Task: estimate the hybrid DFT (HSE06) result for CuAg2TaSSe3 (space group Cm) (remark: doubtful: it includes the strain energy of another functional's geometry).
Answer: ΔH_mix relative to Ag3TaSSe3 (R3m) and Cu3TaSSe3 (R3m) -5.397 meV per atom

Q: What does r2SCAN+rVV10 give for the (100) facet of ZrNiGe (zirconium nickel germanide) (space group P4/nmm) (13.3 Å thick)?
A: The surface energy is 2.4 J/m2.

Task: estimate the DFT (PBEsol) result for a substitutional Hg impurity at the Ga site (Hg_Ga) (site 1 of 2) in In2GaSb3 (indium gallium antimonide) (space group P3m1) (1 of 8 replaced).
Answer: calculated HOMO-LUMO energy gap ΔE_HL 0.000 eV

Q: What does SOGGA give for the (11-20) CdIn4As4Se surface (space group R3m) (8.6 Å thick)?
A: The calculated electronic band gap is 0.9 eV.

Q: What does hybrid DFT (HSE06) give for neutral He in an interstitial position (He_i) in Ag3SbSe3 (space group R-3) (28 atoms per supercell)?
A: The calculated largest energy gap near the Fermi level is 1.035 eV and the calculated HOMO-LUMO energy gap ΔE_HL is 1.035 eV.

Task: estimate the hybrid DFT (HSE06) result for a substitutional Zr impurity at the Ag site (Zr_Ag) in chalcopyrite AgInS2 (1 of 10 replaced) (remark: doubtful: it includes the strain energy of another functional's geometry).
Answer: substitution energy 0.4 eV

Task: estimate the r2SCAN+SOC result for a substitutional Sn impurity at the Al site (Sn_Al) in Y-Au-Al compound YAu2Al3 (space group P6/mmm) (1 of 18 replaced).
Answer: near-Fermi-level density of states (DOS, window half-width ≈ 0.4 eV) 0.280 states/eV per atom

Q: What does PET-OMat-S (machine-learned potential) give for the Pd-Ni compound Pd2Ni (space group Immm)?
A: The volume per atom is 14 A^3/atom.

Q: What does r2SCAN+D3(BJ) give for a sheet of PoHgSe2 (space group C2/m) (2-layer-thick film)?
A: The VBM depth below vacuum is 5.0 eV.

Task: estimate the PET-OMat-S (machine-learned potential) result for a neutral Si vacancy (5-fold site) in GdAu2Si2 (space group P4/nmm) (30-atom cell, from the pure elements).
Answer: formation energy 1.2 eV

Task: estimate the optPBE-vdW result for a substitutional N impurity at the S site (N_S) in MnS (manganese sulfide) (space group Cmc2_1) (1 of 16 replaced).
Answer: cell spin magnetic moment 1 μ_B and highest spin magnetic moment among all atomic sites 3.495 μ_B

Q: What does HSE03 give for the (001) surface of Nb2V2C3 (space group C2/m) (14.9 Å film)?
A: The calculated electronic band gap is 0.0 eV.

Q: What does hybrid DFT (HSE06) give for Lu substituting for Hf in HfV2O7 (space group Pa-3) (1 in 4) (remark: doubtful: the run may have ended in a false, metastable or unconverged electronic or spin state)?
A: The calculated largest energy gap near the Fermi level is 3.918 eV and the calculated HOMO-LUMO energy gap ΔE_HL is 0.000 eV.

Task: estimate the DFT (PBEsol) result for the (11-20) facet of BaHfAs2 (barium hafnium arsenide) (space group R-3m) (10.0 Å thick).
Answer: surface energy 0.9 J/m2

Q: What does MACE-MPA-0 (machine-learned potential) give for In3PAs2 (space group P-3m1)?
A: The formation energy from the elements is 0.0 eV per atom.

Task: estimate the r2SCAN+rVV10 result for the (001) facet of Nb-Ni compound NbNi2 (space group I4/mmm) (15.6 Å thick) (remark: doubtful: the average over energy may be far from the value at the Fermi level itself, and can even change the other way).
Answer: near-Fermi-level density of states (DOS, window half-width ≈ 0.2 eV) 0.683 states/eV per atom

Q: What does hybrid DFT (HSE06) give for a substitutional Bi impurity at the Cd site (Bi_Cd) in Cu2CdGeS3Se (space group Cm) (1 of 4 replaced)?
A: The calculated largest energy gap near the Fermi level is 1.134 eV and the calculated HOMO-LUMO energy gap ΔE_HL is 0.000 eV.

Q: What does DFT (PBEsol) give for a substitutional Cr impurity at the Mn site (Cr_Mn) in Na2MnTeO6 (space group R3) (1 of 4 replaced)?
A: The substitution energy is -0.2 eV.

Q: What does PET-OMat-S (machine-learned potential) give for a neutral missing Ba atom (v_Ba) (site 2 of 2) in Ba2NiGe (barium nickel germanide) (space group R3m) (supercell size: 28 atoms, reference: pure elements)?
A: The formation energy is 1.6 eV.

Q: What does DFT (r2SCAN) give for the (10-11) facet of VNi6Ge6 (vanadium nickel germanide) (space group P6/mmm) (3.8 Å thick)?
A: The magnetization M is 0.3 Bohr magnetons per atom.

Task: estimate the PET-OMAD-S (machine-learned potential) result for HfZrSi4 (hafnium zirconium silicide) (space group P-1).
Answer: formation energy from the elements -0.7 eV per atom

Q: What does DFT (PBEsol) give for a substitutional Co impurity at the Cr site (Co_Cr) in Cr2InS4 (chromium indium sulfide) (space group I4_1/amd) (1 of 8 replaced)?
A: The cell parameter a is 7.173 Å, the c is 10.17 Å, the avg. dopant–NN distance (6 neighbors) is 2.309 Å and the volumetric strain based on volume per atom is -1.728 %.

Task: estimate the DFT (r2SCAN) result for the (11-20) facet of Ir-Co-Ag-Al compound IrCo2AgAl4 (space group R-3m) (4.2 Å thick).
Answer: work function φ 4.7 eV

Task: estimate the DFT (PBEsol) result for neutral antisite Si on the C sublattice (Si_C) in Zr4SiC2 (space group P2_1/m) (28 atoms per supercell).
Answer: near-Fermi-level density of states (DOS, window half-width ≈ 0.4 eV) 0.479 states/eV per atom

Q: What does DFT (PBEsol) give for a neutral F vacancy in Cs2HfF4Cl2 (space group C2/m) (36-atom cell)?
A: The calculated largest energy gap near the Fermi level is 4.451 eV and the calculated HOMO-LUMO energy gap ΔE_HL is 0.756 eV.

Task: estimate the DFT (r2SCAN) result for the (001) rock-salt CrN surface (4.1 Å thick) (remark: not the ground state; doubtful).
Answer: work function φ 3.6 eV

Q: What does DFT (r2SCAN) give for BaSrZn2SiSn (space group P3m1)?
A: The near-Fermi-level density of states (DOS, window half-width ≈ 0.4 eV) is 0.266 states/eV per atom.

Q: What does hybrid DFT (HSE06) give for a substitutional C impurity at the B site (C_B) (site 3 of 3) in Ti2B3 (titanium boride) (space group C2/c) (1 of 30 replaced)?
A: The near-Fermi-level density of states (DOS, window half-width ≈ 0.4 eV) is 0.206 states/eV per atom.

Task: estimate the r2SCAN+rVV10 result for Pb3CdSSe3 (space group Cm) (remark: doubtful: it includes the strain energy of another functional's geometry).
Answer: formation energy from the elements -0.7 eV per atom

Q: What does HSE06+D3(BJ) give for 1T-NbS2?
A: The near-Fermi-level density of states (DOS, window half-width ≈ 0.4 eV) is 0.400 states/eV per atom.

Task: estimate the DFT (r2SCAN) result for a neutral missing La atom (v_La) (site 2 of 2) in La6NSe3S2 (space group C2/m) (36 atoms per supercell).
Answer: near-Fermi-level density of states (DOS, window half-width ≈ 0.4 eV) 0.405 states/eV per atom

Task: estimate the PET-MAD-S 1.6 (machine-learned potential) result for the (001) RuAsTe surface (space group P2_1/c) (14.7 Å thick).
Answer: surface energy 1.1 J/m2